crystal	system	theory	remark	core-level Ru 3d5/2 binding energy (from the Fermi level, calibrated to one measured line) [eV]	core-level Ru 3d5/2 binding-energy shift (relative to the substrate's own line) [eV]
Ru(0001), with a quarter layer of O in hcp hollows (2×2)	surface Ru atom (bonded to O and 9 Ru, and to In of the adsorbate; 1.2 Å below the adsorbate-free surface's top heavy atom; one of 3 alike) beside intact adsorbed InMe3, coverage 0.99 per nm²	RPBE ΔSCF on r2SCAN+rVV10 geometries	its lab check passed, but had no case like this; at best metastable, as a reacted form is lower	280.05	0.06